DFT results

| crystal | symmetry | case | functional | remark | result | experiment |
|---|---|---|---|---|---|---|
| HfZrRe2Si2 | Amm2, No. 38 | -0.75% uniaxial deformation along [100] | PBE | - | V/N 16 A^3/atom | - |
| CaPdCl6 | R-3, No. 148 | - | PBE | - | crystallographic density Dx 2.937 g/cm³; nearest-neighbor distance averaged over all atoms 2.412 Å; a-axis length 6.348 Å; unit-cell parameter c 17.45 Å; average distance from the Cl site to the atoms in its nearest-neighbour shell 2.356 Å | - |
| rock-salt PbSe | - | (001) plane strained biaxially by -2% | GFN1-xTB (tight binding) | without LO-TO splitting | highest-frequency Γ mode without LO–TO splitting 36 1/cm | unstrained PbSe (NaCl type, Fm-3m): zone-centre TO phonon = 44 cm⁻¹ (77 K) |
| epsilon-Fe | - | +1.5% uniaxial deformation along [11-20] | PBE | doubtful | electronic density of states near the Fermi level (within about 0.2 eV) 1.288 states/eV per atom; Fermi-surface average of vF 3.549 10⁵ m/s; strain-induced change in total energy 3.159 meV/atom; σ_uniaxial (tensile > 0) 6.629 GPa | - |
| MgZn2S3 | P3m1, No. 156 | - | mBJ | - | mh* (harmonic average over directions) 0.795 m0 | - |
| K2Mn9O19 | C2/m, No. 12 | - | PBE+U | - | maximum spin magnetic moment on a single atom 3.490 Bohr magnetons | - |
| GeSi5N8 | I-4, No. 82 | +0.75% uniaxial deformation along [110] | SevenNet-l3i5 (machine-learned potential) | - | strain-induced change in total energy 0.668 meV/atom; σ_uniaxial (tensile > 0) 2.799 GPa | - |
| SnGe3Si2N8 | Pm, No. 6 | +0.8% uniaxial deformation along [100] | mBJ | - | electron effective mass m* 0.36 m0 | - |
| Mg2Zn2SeTe3 | Pm, No. 6 | (001) plane strained biaxially by +1% | MACE-MPA-0 (machine-learned potential) | - | V/N 31 A^3/atom | - |
| CaB6 | Pm-3m, No. 221 | (110) plane strained biaxially by +0.8% | PET-OMat-S+D3(BJ) (machine-learned potential) | - | strain-induced change in total energy 1.155 meV/atom; mean in-plane stress σ∥ (positive = tensile) 2.243 GPa | - |
| Pb3ZrTi2O9 | Pmm2 | - | LDA | doubtful | electron effective mass m* 1.01 m0 | - |
| Si2CO6 | C2, No. 5 | external pressure of 4 GPa | LDA | - | largest C–ligand distance in the first coordination shell 1.379 Å; volume change -4.300 % | - |